DFT results

nickel dibromide, two-dimensional crystal by DFT-LDA → electron affinity (EA) 5.30 eV
MgCdS2 (space group R3m), -2% biaxial strain in the (0001) plane by RPBE → theoretical E_gap 1.99 eV